Task: estimate the r2SCAN+rVV10 result for CdI2-type vanadium diiodide.
Answer: degree of spin polarisation of a current flowing in the best direction 0.0 %, max. AM spin splitting 0.00 eV and average AM spin splitting 0.000 eV

Task: estimate the r2SCAN+rVV10 result for AgMnF4 (P21/c).
Answer: degree of spin polarisation of a current flowing in the best direction 0.0 %, max. AM spin splitting 0.00 eV, average AM spin splitting 0.000 eV and E(lowest non-altermagnetic order) − E(lowest altermagnetic order) -15.6 meV per magnetic atom

Task: estimate the r2SCAN+rVV10 result for CrMn2Te3 (P6_3/mcm, #193).
Answer: degree of spin polarisation of a current flowing in the best direction 0.0 %, max. AM spin splitting 0.00 eV, average AM spin splitting 0.000 eV and E(lowest non-altermagnetic order) − E(lowest altermagnetic order) -25.2 meV per magnetic atom

Q: What does r2SCAN+U give for VFe2O5F (Cc, #9)?
A: The degree of spin polarisation of a current flowing in the best direction is 0.0 %, the max. AM spin splitting is 0.00 eV, the average AM spin splitting is 0.000 eV and the E(lowest non-altermagnetic order) − E(lowest altermagnetic order) is -32.5 meV per magnetic atom.

Task: estimate the r2SCAN+U result for Ni2O3 (nickel(III) oxide) (R-3c, #167).
Answer: degree of spin polarisation of a current flowing in the best direction 0.0 %, max. AM spin splitting 0.00 eV and average AM spin splitting 0.000 eV

Task: estimate the DFT (r2SCAN) result for CrKH3 (P6_3/mmc, #194).
Answer: degree of spin polarisation of a current flowing in the best direction 0.0 %, max. AM spin splitting 0.00 eV, average AM spin splitting 0.000 eV and E(lowest non-altermagnetic order) − E(lowest altermagnetic order) -364.7 meV per magnetic atom

Task: estimate the r2SCAN+U result for La2NiRuO6 (P21/c).
Answer: degree of spin polarisation of a current flowing in the best direction 0.0 %, max. AM spin splitting 0.00 eV, average AM spin splitting 0.000 eV and E(lowest non-altermagnetic order) − E(lowest altermagnetic order) -2.8 meV per magnetic atom

Q: What does r2SCAN+rVV10 give for FeLa6NaI12 (R-3, #148)?
A: The degree of spin polarisation of a current flowing in the best direction is 0.0 %, the max. AM spin splitting is 0.00 eV and the average AM spin splitting is 0.000 eV.